According to HSE06, interstitial Ti in 4H-SiC (P63mc) (4H polytype, charge +2, spin 1, about C3v symmetry, nucleus: Si with 4 C at 1.78 to 2.05 Å and 1 Ti at 2.22 Å, 2.22 Å from the atom with the most spin, mean of 3 alike) (remark: the isotropic part lacks core polarization) has a smallest-magnitude principal value of the ²⁹Si hyperfine tensor of -3.37 MHz, a ²⁹Si A-tensor principal component of second-largest magnitude of 5.72 MHz and a silicon-29 hyperfine interaction along the principal axis of strongest coupling of 6.27 MHz.
At the HSE06 level, Ir$_{\mathrm{i}}$ in silicon (Si) (charge 0, spin 1/2, about Cs symmetry, nucleus: Si with 4 Si at 2.35 to 2.36 Å, 8.12 Å from the atom with the most spin, mean of 2 alike) (remark: the isotropic part lacks core polarization) shows a smallest-magnitude principal value of the ²⁹Si hyperfine tensor of -11.2 MHz, a ²⁹Si A-tensor principal component of second-largest magnitude of -11.3 MHz and a silicon-29 hyperfine interaction along the principal axis of strongest coupling of -15.6 MHz.
According to HSE06, As$_{\mathrm{Si}}$-N$_{\mathrm{O}}$ in α-quartz silica (charge +1, spin 1/2, about C1 symmetry, nucleus: Si with 3 O at 1.59 to 1.60 Å and 1 N at 1.76 Å, 1.76 Å from the atom with the most spin) (remark: the isotropic part lacks core polarization) has a smallest-magnitude principal value of the ²⁹Si hyperfine tensor of 30.8 MHz, a ²⁹Si A-tensor principal component of second-largest magnitude of 31.4 MHz and a silicon-29 hyperfine interaction along the principal axis of strongest coupling of 31.7 MHz.
According to HSE06, Ta$_{\mathrm{i}}$ in beta-silicon nitride (charge -2, spin 1/2, about C1 symmetry, nucleus: Si with 4 N at 1.71 to 1.75 Å, 3.46 Å from the atom with the most spin, mean of 2 alike) (remark: a lower, rearranged state exists; the isotropic part lacks core polarization) has a smallest-magnitude principal value of the ²⁹Si hyperfine tensor of -9.17 MHz, a ²⁹Si A-tensor principal component of second-largest magnitude of -9.56 MHz and a silicon-29 hyperfine interaction along the principal axis of strongest coupling of -10.7 MHz.